Simulation summary

[HSE06] LiCo5F12 (Cmmm): magnitude of the largest Co magnetic moment within atomic spheres = 2.94 μ_B, magnitude of the largest F magnetic moment within atomic spheres = 0.13 μ_B
[HSE06] LaPd₂O₄ (I4₁/a): magnitude of the largest Pd magnetic moment within atomic spheres = 0.32 μ_B
[HSE06] Sr2Ca2MnFe3O12 (Pm): magnitude of the largest Fe magnetic moment within atomic spheres = 3.55 μ_B, magnitude of the largest Mn magnetic moment within atomic spheres = 2.79 μ_B
[HSE06] Fr2LaF6 (P-62m): magnitude of the largest F magnetic moment within atomic spheres = 0.22 μ_B
[HSE06] Co-1212 (Sr₂YCu₂CoO₇): magnitude of the largest Co magnetic moment within atomic spheres = 2.84 μ_B, magnitude of the largest Cu magnetic moment within atomic spheres = 0.68 μ_B, magnitude of the largest O magnetic moment within atomic spheres = 0.23 μ_B
[HSE06] LiSr2RuN4 (P21/m): magnitude of the largest Ru magnetic moment within atomic spheres = 0.37 μ_B
[HSE06] NiZr₄(PO₄)₆ (Pc): magnitude of the largest Ni magnetic moment within atomic spheres = 1.70 μ_B
[HSE06] Co₂NiSi₂ (Pmma): magnitude of the largest Co magnetic moment within atomic spheres = 1.17 μ_B, magnitude of the largest Ni magnetic moment within atomic spheres = 0.28 μ_B